Simulation summary

monoclinic Sc6Se2S3 (C2/m); DFT-LDA (remark: doubtful: it includes the strain energy of another functional's geometry); formation energy per atom -1.9 eV/atom